First-principles data

Within rev-vdW-DF2, parallel bilayer CaI2 with AbC BcA stacking (stacking sequence read from the bottom up, capital letters denote anions) (remark: not checked against measurements; sensitive to the choice of valence shells) is found to have an energy relative to AbC AbC stacking of 5.45 meV per unit cell and an interlayer spacing between the facing atomic planes of 3.455 Å. Within HSE06-D3(BJ) on r2SCAN+rVV10 geometries, HfSSe (Se/Hf/S, bottom to top) atop monolayer ZrS2, AbC CaB stacking (anion positions in capital letters, lowest plane first, strained to remove the lattice mismatch) (remark: not checked against measurements; sensitive to the layer spacing, which this method didn't relax) is found to have an energy relative to AbC AbC stacking of 123.91 meV per unit cell. a ZrSe2-supported SnSSe layer (Se-Sn-S bottom to top) in AbC BcA registry (anion positions in capital letters, lowest plane first, strained to remove the lattice mismatch) was studied in optB86b-vdW (remark: not checked against measurements; sensitive to the choice of valence shells), where its energy relative to AbC AbC stacking equals 20.07 meV per unit cell and its interlayer spacing between the facing atomic planes equals 3.100 Å. a bilayer of SnSSe (S-Sn-Se from the bottom) on ZrS2 in AbC CaB stacking (sites lettered from the bottom, anions in capitals, strained to a common lattice) was studied in r2SCAN+rVV10 (remark: not checked against measurements), where its energy relative to AbC AbC stacking equals 76.73 meV per unit cell, its interlayer spacing between the facing atomic planes equals 3.660 Å and its electrostatic potential step (vacuum above minus below) equals 401.1 mV. Within LDA, HfSSe (S/Hf/Se, bottom to top) atop monolayer HfS2, AbC CaB stacking (anion positions in capital letters, lowest plane first, strained to remove the lattice mismatch) (remark: not checked against measurements) is found to have an energy relative to AbC AbC stacking of 67.81 meV per unit cell, an interlayer spacing between the facing atomic planes of 3.370 Å and an electrostatic potential step (vacuum above minus below) of -31.6 mV. a SnS2-supported SnSSe layer (Se-Sn-S bottom to top) in AbC BcA registry (anion positions in capital letters, lowest plane first, strained to remove the lattice mismatch) was studied in optB86b-vdW (remark: not checked against measurements; sensitive to the choice of valence shells), where its energy relative to AbC AbC stacking equals 18.89 meV per unit cell and its interlayer spacing between the facing atomic planes equals 3.106 Å.